Relaxed structures from a DFT study of Al on Zn's site at the threading screw (c-type) dislocation in ZnO (P63mc)

They can include metastable forms and reference structures, such as a clean host or a free molecule. Learned potentials proposed many of the starting structures, and made any amorphous part.

The host after the guest has left (336 O and 336 Zn atoms), relaxed in r2SCAN:
672
Lattice="17.7143 -19.567 2.6031 20.9673 19.567 -2.603 0 0 10.4225" pbc="T T T"
O 27.649 12.12 -1.493
O 18.044 12.115 -1.423
O 16.443 14.894 -1.43
O 21.234 12.131 -1.286
O 24.447 12.129 -1.308
O 19.617 14.972 -1.199
Zn 14.752 10.248 -1.079
O 22.841 14.954 -1.131
Zn 16.389 7.487 -0.863
Zn 27.698 10.243 -0.908
Zn 16.375 12.998 -0.887
O 21.218 17.775 -0.887
Zn 26.086 7.441 -0.758
Zn 18 10.245 -0.81
Zn 19.603 7.446 -0.671
Zn 24.464 10.249 -0.718
Zn 21.224 10.251 -0.688
Zn 26.089 13.043 -0.714
Zn 19.606 13.06 -0.677
Zn 17.979 4.66 -0.576
Zn 22.844 7.452 -0.634
Zn 22.846 13.048 -0.615
Zn 17.963 15.856 -0.603
Zn 21.218 4.666 -0.463
Zn 24.473 4.659 -0.494
Zn 21.223 15.843 -0.444
Zn 19.603 1.888 -0.219
Zn 22.836 1.891 -0.192
O 5.135 4.654 -0.126
Zn 21.181 -0.895 0.12
Zn 1.907 0.894 0.066
Zn 5.13 0.889 0.075
Zn 37.374 0.87 0.099
O 8.307 4.777 0.074
Zn 14.585 -0.882 0.187
Zn 24.418 -0.887 0.186
Zn 8.318 0.846 0.177
O 9.768 2.132 0.162
O 29.06 -2.099 0.297
Zn 27.625 -0.802 0.336
O 34.055 4.657 0.254
O 9.993 7.458 0.413
Zn 16.339 -3.657 0.525
Zn 6.735 3.665 0.485
Zn 26.042 -3.67 0.581
O 11.648 4.649 0.596
O 11.597 10.257 0.562
O 30.96 -4.628 0.691
Zn 11.536 1.539 0.746
Zn 30.83 -1.523 0.849
O 30.919 4.624 0.771
Zn 8.283 6.578 0.849
O 13.215 7.468 0.778
Zn 13.124 -3.583 0.858
Zn 9.83 3.926 0.917
O 29.253 7.433 0.936
O 14.81 10.277 0.901
Zn 27.599 -6.577 0.958
Zn 29.139 -3.906 1.035
O 33.072 1.681 1.046
O 8.277 -4.617 1.081
O 32.742 -1.962 1.12
O 29.78 1.824 1.1
O 13.44 1.998 1.075
O 14.829 4.698 1.135
O 16.423 7.472 1.114
O 27.633 10.237 1.069
O 16.403 13.111 1.086
Zn 11.563 -6.494 1.245
O 9.952 -1.718 1.192
Zn 32.589 3.696 1.157
O 27.67 4.591 1.223
Zn 11.54 6.527 1.211
O 26.04 7.426 1.219
O 18.019 10.283 1.167
Zn 30.861 -6.515 1.315
O 19.608 7.442 1.307
O 22.826 7.441 1.346
O 21.22 10.268 1.289
O 24.432 10.266 1.26
O 19.617 13.105 1.299
O 26.038 13.088 1.266
Zn 9.951 -9.318 1.392
O 5.099 -4.617 1.388
O 17.984 4.615 1.403
Zn 30.934 6.506 1.371
Zn 13.141 9.339 1.376
O 22.827 13.087 1.361
O 17.998 15.935 1.367
Zn 9.969 -3.693 1.502
O 21.204 4.626 1.517
O 24.445 4.615 1.489
Zn 29.304 9.309 1.546
Zn 14.738 12.14 1.53
O 21.218 15.901 1.532
Zn 8.347 -6.511 1.611
O 6.712 -1.812 1.563
O 35.675 -1.728 1.638
Zn 29.361 3.655 1.611
Zn 14.752 6.589 1.649
Zn 32.472 -3.819 1.717
O 3.496 -1.808 1.712
O 16.337 1.772 1.668
O 25.992 1.818 1.708
Zn 13.143 3.828 1.653
Zn 27.704 6.503 1.736
Zn 16.365 9.352 1.69
Zn 27.663 12.079 1.745
O 19.561 1.815 1.761
O 22.774 1.83 1.789
Zn 26.063 9.305 1.808
Zn 17.972 12.144 1.806
Zn 16.324 14.961 1.765
Zn 17.967 6.524 1.9
Zn 19.592 9.327 1.879
Zn 22.831 9.327 1.925
Zn 21.207 12.127 1.942
Zn 24.45 12.121 1.922
Zn 6.757 -3.742 1.992
O 1.872 0.983 2.047
Zn 16.326 3.725 1.996
Zn 21.207 6.534 2.016
Zn 24.453 6.529 1.974
Zn 19.575 14.934 2.028
Zn 3.506 -3.734 2.148
O 17.915 -0.99 2.094
O 21.186 -0.975 2.103
O 5.138 0.984 2.062
O 37.255 1.016 2.079
Zn 26.104 3.76 2.109
Zn 22.829 14.912 2.099
O 14.555 -1.047 2.219
O 24.451 -0.974 2.18
Zn 11.069 -0.652 2.243
O 8.358 1.01 2.176
Zn 19.571 3.742 2.19
Zn 22.822 3.756 2.224
Zn 33.949 -0.978 2.276
Zn 8.266 -0.928 2.261
Zn 14.615 0.963 2.29
O 33.697 1.165 2.346
Zn 21.201 17.696 2.344
O 19.599 -14.909 2.417
O 19.569 -3.75 2.378
O 22.821 -3.75 2.415
Zn 5.125 -0.958 2.419
O 27.664 -1.043 2.353
Zn 37.313 -0.94 2.43
Zn 30.358 0.647 2.376
O 16.335 -14.91 2.52
O 16.318 -3.751 2.503
Zn 1.884 -0.951 2.455
Zn 17.936 0.949 2.466
Zn 21.159 0.954 2.518
Zn 24.337 0.965 2.533
O 6.754 3.755 2.475
O 17.971 -12.126 2.624
O 21.215 -12.119 2.592
O 19.589 -9.323 2.638
O 17.964 -6.526 2.613
O 21.2 -6.526 2.564
O 26.065 -3.791 2.573
Zn 27.197 0.755 2.648
O 24.428 -12.081 2.714
O 22.817 -9.312 2.673
O 24.445 -6.547 2.67
O 11.543 1.112 2.684
O 14.732 -12.108 2.824
O 16.356 -9.334 2.755
O 14.724 -6.57 2.816
O 13.076 -3.799 2.845
Zn 19.549 -1.829 2.815
O 30.861 -1.119 2.812
Zn 3.508 1.828 2.779
O 8.348 6.564 2.825
O 26.07 -9.339 2.863
O 27.674 -6.567 2.934
Zn 16.282 -1.804 2.856
Zn 22.794 -1.831 2.858
Zn 6.724 1.824 2.896
Zn 35.698 1.875 2.885
O 9.952 3.847 2.868
Zn 17.992 -15.878 2.987
Zn 21.219 -15.886 2.972
O 13.105 -9.315 3.023
O 29.27 -3.838 2.99
Zn 25.989 -1.898 3.022
O 9.985 9.314 3.015
Zn 17.965 -4.62 3.128
Zn 21.185 -4.625 3.08
O 32.428 3.842 3.129
Zn 5.106 4.63 3.095
Zn 14.764 -15.898 3.156
Zn 19.605 -13.082 3.172
Zn 22.816 -13.085 3.22
O 11.489 -12.108 3.154
Zn 19.591 -7.442 3.233
O 11.489 -6.509 3.224
Zn 24.399 -4.65 3.179
Zn 9.821 1.916 3.201
O 11.6 6.494 3.193
Zn 16.383 -13.077 3.283
Zn 17.996 -10.27 3.299
Zn 21.202 -10.264 3.263
Zn 22.795 -7.437 3.267
O 30.926 -6.489 3.298
Zn 14.771 -4.671 3.319
Zn 24.399 -10.236 3.386
O 9.884 -9.315 3.37
Zn 16.392 -7.455 3.352
Zn 13.192 -1.936 3.406
Zn 29.154 -1.923 3.389
Zn 8.256 4.679 3.381
O 30.834 6.539 3.355
O 13.204 9.291 3.355
Zn 14.776 -10.246 3.491
Zn 26.004 -7.466 3.454
Zn 27.576 -4.689 3.494
O 9.765 -3.842 3.47
Zn 34.17 4.714 3.466
O 29.242 9.325 3.526
O 14.814 12.108 3.506
Zn 13.169 -13.049 3.554
Zn 27.643 -10.241 3.64
Zn 13.167 -7.444 3.649
O 8.248 -6.551 3.59
O 13.137 3.581 3.62
O 29.107 3.792 3.603
O 14.786 6.457 3.623
Zn 9.925 7.444 3.631
O 32.482 -3.572 3.682
Zn 32.365 2.039 3.747
O 27.608 6.544 3.717
O 16.409 9.285 3.666
O 27.631 12.11 3.723
O 16.444 14.937 3.734
Zn 11.558 -10.25 3.811
Zn 29.25 -7.435 3.753
Zn 11.544 -4.622 3.814
Zn 11.475 4.641 3.85
O 26.023 9.319 3.786
Zn 11.537 10.252 3.796
O 18.026 12.109 3.781
Zn 30.812 -4.634 3.939
O 17.998 6.465 3.878
O 19.62 9.29 3.856
O 22.831 9.301 3.903
O 21.237 12.115 3.92
O 24.444 12.138 3.9
Zn 9.948 -7.454 4.012
O 6.679 -3.648 3.98
O 11.345 -1.38 3.96
O 16.366 3.646 3.973
Zn 30.815 4.691 3.972
O 21.213 6.484 3.993
O 24.421 6.48 3.954
Zn 13.121 7.44 4.027
O 19.642 14.926 4.008
O 3.467 -3.673 4.126
O 26.014 3.645 4.099
Zn 14.748 10.242 4.134
O 22.855 14.947 4.078
O 8.184 -0.791 4.241
O 33.985 -0.764 4.247
O 30.613 1.308 4.16
O 19.584 3.679 4.167
O 22.802 3.679 4.203
Zn 29.288 7.474 4.161
Zn 9.558 -2.146 4.336
O 14.599 0.841 4.287
Zn 12.751 1.726 4.347
Zn 14.68 4.61 4.326
Zn 16.345 7.434 4.344
Zn 27.679 10.238 4.312
Zn 16.364 13.042 4.291
O 21.253 17.748 4.324
Zn 8.271 -4.765 4.364
Zn 32.128 -1.707 4.375
O 1.857 -0.885 4.431
O 5.065 -0.876 4.396
O 37.3 -0.866 4.4
O 17.92 0.892 4.441
Zn 17.976 10.236 4.391
O 27.453 0.785 4.533
O 21.162 0.895 4.494
O 24.367 0.885 4.509
Zn 28.831 2.135 4.52
Zn 27.604 4.759 4.48
Zn 19.577 7.441 4.535
Zn 26.039 7.48 4.458
Zn 21.212 10.239 4.521
Zn 24.445 10.263 4.493
Zn 19.603 13.025 4.529
Zn 26.082 13.056 4.497
Zn 5.102 -4.655 4.613
Zn 17.927 4.644 4.637
Zn 22.821 7.453 4.579
Zn 22.839 13.044 4.594
Zn 17.991 15.79 4.611
Zn 21.183 4.665 4.747
Zn 24.424 4.665 4.708
O 16.342 -1.872 4.843
O 19.584 -1.872 4.795
O 22.84 -1.875 4.837
Zn 35.62 -1.841 4.766
O 3.542 1.88 4.758
Zn 16.224 1.859 4.798
Zn 21.232 15.824 4.761
Zn 3.475 -1.88 4.949
Zn 6.681 -1.872 4.885
O 6.836 1.864 4.879
O 35.693 1.909 4.853
O 17.961 -15.802 4.966
O 21.217 -15.815 4.952
O 26.109 -1.89 5
Zn 19.526 1.885 4.986
Zn 22.757 1.892 5.04
O 14.694 -15.78 5.144
O 19.599 -13.034 5.15
O 17.96 -4.644 5.106
O 21.211 -4.648 5.059
O 10.17 1.88 5.132
Zn 25.92 1.921 5.08
O 5.164 4.644 5.077
O 22.836 -13.031 5.2
O 21.215 -10.237 5.241
O 19.593 -7.44 5.211
O 22.834 -7.436 5.245
O 24.467 -4.659 5.161
O 16.35 -13.022 5.262
O 17.986 -10.251 5.276
O 16.38 -7.478 5.328
O 14.787 -4.768 5.298
O 29.446 -1.88 5.321
Zn 17.967 -0.884 5.317
Zn 21.202 -0.896 5.333
Zn 1.913 0.904 5.268
Zn 5.169 0.892 5.288
Zn 37.362 0.9 5.277
O 8.418 4.648 5.35
Zn 17.975 -17.727 5.382
O 24.448 -10.228 5.362
O 26.078 -7.457 5.43
O 13.321 -2.124 5.38
Zn 24.451 -0.893 5.401
Zn 14.771 -0.838 5.402
Zn 8.512 0.884 5.379
Zn 34.166 0.852 5.43
O 34.135 4.785 5.438
O 13.114 -12.985 5.533
O 14.734 -10.219 5.468
O 27.721 -4.666 5.464
O 13.101 -7.449 5.632
Zn 19.591 -3.673 5.613
Zn 22.823 -3.683 5.644
Zn 27.765 -0.95 5.58
O 10.005 7.443 5.61
Zn 16.384 -14.925 5.748
Zn 19.603 -14.937 5.651
O 29.329 -7.462 5.732
Zn 16.36 -3.656 5.716
O 32.606 2.082 5.734
Zn 6.754 3.66 5.716
Zn 21.21 -12.118 5.825
O 11.496 -10.246 5.791
Zn 17.994 -6.474 5.84
Zn 21.206 -6.478 5.799
O 11.445 -4.639 5.811
Zn 26.047 -3.692 5.834
O 11.636 4.644 5.822
O 11.593 10.239 5.775
Zn 18.005 -12.127 5.858
Zn 19.604 -9.296 5.871
Zn 22.808 -9.29 5.912
Zn 24.43 -6.49 5.908
O 30.955 -4.66 5.909
Zn 14.795 -12.092 6.044
Zn 24.4 -12.1 5.962
Zn 16.408 -9.322 5.991
O 9.878 -7.454 5.995
Zn 11.551 -1.54 5.956
O 30.763 4.686 5.969
Zn 8.336 6.489 6.043
O 13.2 7.439 6.002
Zn 26.034 -9.314 6.096
Zn 14.812 -6.569 6.069
Zn 13.263 -3.916 6.137
Zn 30.759 1.39 6.138
Zn 9.966 3.582 6.059
O 29.221 7.488 6.144
O 14.806 10.241 6.111
Zn 27.653 -6.511 6.154
Zn 29.276 -3.621 6.18
Zn 32.566 4.029 6.245
Zn 13.167 -9.313 6.255
O 8.259 -4.691 6.338
O 9.647 -1.992 6.279
O 14.806 4.612 6.298
O 16.406 7.434 6.319
O 27.64 10.292 6.291
O 16.452 12.987 6.268
Zn 11.557 -12.112 6.392
Zn 11.553 -6.515 6.427
O 32.484 -1.72 6.429
O 13.127 1.715 6.415
Zn 11.523 6.494 6.449
O 26.012 7.477 6.436
O 18.029 10.224 6.368
O 28.952 1.986 6.496
O 27.582 4.703 6.455
O 19.613 7.423 6.514
O 21.229 10.255 6.5
O 24.43 10.284 6.471
O 19.64 13.062 6.509
O 26.055 13.109 6.477
Zn 9.95 -9.32 6.598
Zn 30.851 -6.513 6.556
O 5.103 -4.606 6.592
O 17.984 4.614 6.619
Zn 30.895 6.575 6.592
O 22.823 7.441 6.557
Zn 13.136 9.313 6.586
O 22.842 13.086 6.573
O 18.048 15.861 6.6
Zn 13.114 3.691 6.717
O 21.209 4.617 6.727
O 24.427 4.62 6.688
Zn 14.748 12.106 6.723
O 21.252 15.887 6.742
Zn 32.456 -3.728 6.758
O 35.784 -1.853 6.751
O 16.367 1.814 6.794
Zn 14.737 6.508 6.821
Zn 29.304 9.357 6.768
Zn 8.335 -6.578 6.86
Zn 9.944 -3.822 6.86
O 3.517 -1.807 6.929
O 6.747 -1.766 6.857
Zn 16.362 9.314 6.891
O 19.575 1.815 6.967
O 22.806 1.814 7.017
O 26.016 1.801 7.031
Zn 29.262 3.851 6.998
Zn 27.673 6.594 6.986
Zn 26.07 9.354 7.029
Zn 18.017 12.068 7.021
Zn 16.444 14.776 7.016
Zn 17.965 6.523 7.11
Zn 19.61 9.302 7.092
Zn 22.844 9.323 7.138
Zn 24.473 12.137 7.135
Zn 6.759 -3.718 7.191
O 1.94 0.979 7.249
Zn 16.324 3.744 7.219
Zn 21.212 6.523 7.228
Zn 24.45 6.53 7.188
Zn 21.238 12.107 7.158
Zn 19.641 14.879 7.244
O 17.947 -0.979 7.304
O 21.207 -0.976 7.315
O 5.19 0.995 7.271
O 37.419 0.971 7.254
Zn 26.074 3.76 7.339
Zn 22.868 14.91 7.312
O 17.996 -17.67 7.359
Zn 3.512 -3.733 7.364
Zn 34.165 -1.061 7.393
O 14.726 -1.011 7.403
O 24.469 -0.984 7.384
O 34.311 0.915 7.445
O 8.545 1.052 7.412
Zn 19.575 3.741 7.396
Zn 22.825 3.743 7.442
Zn 8.465 -0.955 7.485
Zn 12.021 0.638 7.464
Zn 14.815 0.927 7.488
O 19.615 -14.91 7.63
O 22.833 -3.754 7.623
O 19.586 -3.746 7.592
O 27.799 -1.038 7.592
Zn 37.343 -0.969 7.625
Zn 5.141 -0.944 7.644
Zn 31.316 -0.731 7.55
Zn 21.276 17.679 7.554
O 16.356 -14.899 7.728
O 16.336 -3.75 7.705
Zn 1.902 -0.952 7.661
Zn 17.948 0.961 7.663
Zn 21.177 0.953 7.727
Zn 27.695 0.954 7.656
O 6.776 3.756 7.695
O 17.987 -12.122 7.835
O 21.233 -12.125 7.804
O 19.601 -9.325 7.849
O 17.976 -6.527 7.82
O 21.212 -6.532 7.777
O 26.076 -3.755 7.812
Zn 24.402 0.947 7.776
O 24.469 -12.129 7.936
O 22.836 -9.326 7.888
O 24.452 -6.538 7.886
O 11.539 -1.124 7.903
O 14.762 -12.064 8.023
O 16.373 -9.32 7.967
O 14.746 -6.559 8.046
Zn 19.576 -1.824 8.032
Zn 3.562 1.836 7.986
Zn 6.818 1.809 8.044
Zn 32.759 1.917 7.963
O 10.017 3.798 8.047
O 8.365 6.572 8.018
O 26.074 -9.349 8.071
O 27.682 -6.583 8.128
O 13.139 -3.845 8.089
Zn 16.36 -1.82 8.13
Zn 22.819 -1.835 8.065
O 31.011 1.098 8.13
Zn 35.923 1.875 8.081
Zn 18.004 -15.877 8.201
Zn 21.238 -15.887 8.181
O 13.11 -9.305 8.234
O 29.313 -3.816 8.164
Zn 26.068 -1.819 8.194
O 9.981 9.315 8.227
Zn 17.985 -4.624 8.329
Zn 21.2 -4.629 8.292
O 32.531 3.792 8.255
Zn 5.13 4.624 8.318
Zn 14.776 -15.866 8.37
Zn 19.617 -13.083 8.384
Zn 22.831 -13.096 8.435
O 11.484 -12.096 8.377
Zn 19.601 -7.445 8.443
O 11.49 -6.489 8.409
Zn 24.417 -4.636 8.4
Zn 13.265 -1.915 8.431
O 11.599 6.509 8.429
Zn 16.393 -13.066 8.489
Zn 18.008 -10.269 8.514
Zn 21.213 -10.269 8.475
Zn 22.81 -7.445 8.477
O 30.914 -6.529 8.535
Zn 8.322 4.673 8.517
Zn 24.418 -10.271 8.59
O 9.885 -9.282 8.58
Zn 16.413 -7.451 8.58
Zn 14.835 -4.673 8.605
Zn 27.615 -4.691 8.63
Zn 9.904 1.938 8.612
O 30.865 6.484 8.567
O 13.205 9.309 8.565
Zn 14.791 -10.214 8.708
Zn 26.012 -7.471 8.654
O 32.638 -3.905 8.721
Zn 29.162 -1.964 8.741
O 13.323 3.839 8.686
Zn 34.224 4.686 8.702
O 29.254 9.296 8.745
O 14.822 12.113 8.706
Zn 13.209 -12.953 8.796
Zn 27.639 -10.265 8.849
O 8.302 -6.453 8.834
O 9.948 -3.581 8.828
O 14.839 6.548 8.802
Zn 13.167 -7.431 8.85
Zn 9.923 7.446 8.853
O 16.427 9.324 8.871
Zn 11.556 -10.225 9.021
Zn 29.236 -7.456 8.975
O 29.309 3.635 8.95
Zn 11.546 4.625 9.022
O 27.658 6.468 8.959
O 26.045 9.296 9.005
Zn 11.533 10.249 9.006
Zn 11.613 -4.634 9.066
Zn 30.849 -4.646 9.113
O 18.018 6.479 9.091
O 19.634 9.294 9.071
O 22.839 9.304 9.116
Zn 9.969 -7.426 9.246
O 6.719 -3.64 9.169
O 11.745 1.37 9.178
O 16.407 3.65 9.208
Zn 30.993 4.628 9.22
O 21.232 6.485 9.206
O 24.442 6.477 9.165
Zn 13.139 7.454 9.219
O 3.502 -3.672 9.342
O 31.04 -1.449 9.253
O 26.062 3.67 9.313
O 34.256 -0.98 9.37
O 19.621 3.68 9.375
O 22.839 3.687 9.419
Zn 29.325 7.436 9.381
Zn 8.402 -4.604 9.532
Zn 10.318 -1.723 9.548
O 8.479 -0.833 9.483
O 14.906 0.791 9.468
Zn 6.739 -7.419 9.557
Zn 32.806 -2.233 9.616
O 1.914 -0.89 9.642
O 5.16 -0.885 9.62
O 37.375 -0.885 9.611
O 18.02 0.881 9.641
Zn 29.631 1.739 9.574
Zn 13.53 2.145 9.556
Zn 14.813 4.766 9.584
O 21.226 0.895 9.704
O 24.47 0.899 9.749
O 27.791 0.877 9.663
Zn 27.747 4.625 9.669
Zn 5.155 -4.633 9.828
Zn 6.854 -1.852 9.989
O 19.556 -1.87 10.013
O 22.818 -1.873 10.048
O 3.516 1.882 9.967
O 6.752 1.881 10.032
Zn 35.815 -1.958 10.095
O 16.261 -1.86 10.114
Zn 34.178 0.74 10.147
Zn 16.402 1.876 10.12
Zn 26.15 1.876 10.126
O 35.724 1.879 10.074
O 17.991 -15.804 10.183
O 21.239 -15.808 10.161
Zn 3.548 -1.876 10.152
O 26.065 -1.862 10.18
O 17.93 -4.638 10.311
O 21.193 -4.645 10.271
O 14.753 -15.782 10.356
O 19.601 -13.023 10.361
O 22.837 -13.037 10.413
O 19.575 -7.432 10.422
O 24.447 -4.654 10.379
O 12.93 -1.878 10.362
O 16.359 -13.009 10.469
O 17.971 -10.229 10.491
O 21.207 -10.234 10.452
O 22.819 -7.436 10.454
Zn 17.925 -0.887 10.533
Zn 18.066 -17.728 10.604
O 24.434 -10.241 10.565
O 26.04 -7.493 10.631
O 16.337 -7.434 10.554
O 27.627 -4.771 10.61
O 14.675 -4.647 10.574
O 14.729 -10.216 10.685
O 13.135 -13.004 10.769
O 13.083 -7.442 10.829
Zn 19.571 -3.674 10.822
Zn 19.629 -14.927 10.861
Zn 22.806 -3.681 10.856
Zn 16.423 -14.906 10.961
Zn 21.216 -12.115 11.036
O 11.495 -10.249 10.998
O 29.314 -7.458 10.958
Zn 21.194 -6.477 11.009
O 11.452 -4.645 11.037
Zn 18.009 -12.109 11.068
Zn 19.599 -9.289 11.083
Zn 22.805 -9.291 11.118
Zn 17.978 -6.466 11.059
Zn 24.418 -6.488 11.112
Zn 24.41 -12.115 11.16
Zn 16.391 -9.289 11.203
O 9.887 -7.448 11.222
Zn 14.809 -12.085 11.271
Zn 26.016 -9.34 11.307
Zn 14.754 -6.487 11.265
Zn 13.162 -9.299 11.467
Zn 11.567 -12.115 11.599
O 17.988 -17.682 12.586
